First-principles data

| formula | case | theory | remark | result |
|---|---|---|---|---|
| the Σ17 (410)[001] symmetric tilt grain boundary in fcc Cu | pulled along its normal at 0 K with the lateral lattice held, 54-site bicrystal 3.6 Å across at its narrowest with boundaries 12 Å apart, 450 eV cutoff, strain counted from the clean bicrystal's length | r2SCAN | not fully relaxed | radius of the largest void, to the nearest nucleus (at 15% strain) 2.8 Å; largest lateral slip between neighbouring atoms (at 15% strain) 1.1 Å |
| K_Au at the Σ7 (321)[1̄11] STGB in fcc Au | one K atom per 0.32 nm² of boundary, pulled along its normal at 0 K with the lateral lattice held, 44-site bicrystal 5.1 Å across at its narrowest with boundaries 12 Å apart, strain counted from the clean bicrystal's length | r2SCAN | not fully relaxed | radius of the largest void, to the nearest nucleus (at 24% strain) 3.2 Å; largest lateral slip between neighbouring atoms (at 24% strain) 3.6 Å |